Simulation summary

compound	functional	result
KO(010) (Cmce)/SnO₂(110) (P4₂/mnm) junction, lattice match 2	r²SCAN+rVV10 with HSE06 band edges	valence band lineup (KO measured from SnO₂) 2.55 eV; conduction band lineup (KO measured from SnO₂) 3.93 eV
GaSb(110) (F4̄3m)/BaAgSb(101̄0) (P6₃/mmc) junction	r²SCAN+rVV10 with HSE06 band edges	valence band lineup (GaSb measured from BaAgSb) -0.515 eV; conduction band lineup (GaSb measured from BaAgSb) -0.255 eV
Pnma LaAsTe(001) on Pnma SrHfO3(101)	r²SCAN+rVV10 with HSE06 band edges	valence band lineup (LaAsTe measured from SrHfO₃) 4.21 eV; conduction band lineup (LaAsTe measured from SrHfO₃) -1.08 eV
P-4m2 HgCdTe2(112) [zincblende (110)] on Pnma CaSc2O4(001), fit 2	r²SCAN+rVV10 with HSE06 band edges	valence band lineup (HgCdTe₂ measured from CaSc₂O₄) 2.16 eV; conduction band lineup (HgCdTe₂ measured from CaSc₂O₄) -2.61 eV
LiB₃O₅(210) (Pna2₁)/Ca₃Ti₂O₇(100) (Cmc2₁) junction	r²SCAN+rVV10 with HSE06 band edges	valence band lineup (LiB₃O₅ measured from Ca₃Ti₂O₇) -1.97 eV; conduction band lineup (LiB₃O₅ measured from Ca₃Ti₂O₇) 2.42 eV
BaTiF₆(112̄0) (R3̄m)/RuAl₂(111) (Fddd) junction	r²SCAN+rVV10 with HSE06 band edges	valence band lineup (BaTiF₆ measured from RuAl₂) -6.67 eV; conduction band lineup (BaTiF₆ measured from RuAl₂) -0.628 eV
AlGaN₂(010) (Pmc2₁) [wurtzite (10-10)]/ZnCl₂(110) (Pna2₁) junction	r²SCAN+rVV10 with HSE06 band edges	valence band lineup (AlGaN₂ measured from ZnCl₂) 1.53 eV; conduction band lineup (AlGaN₂ measured from ZnCl₂) 0.349 eV
MgMoO₄(010) (C2/m)/BiVO₄(111̄) (C2/c) junction	r²SCAN+rVV10 with HSE06 band edges	valence band lineup (MgMoO₄ measured from BiVO₄) -0.858 eV; conduction band lineup (MgMoO₄ measured from BiVO₄) 1.12 eV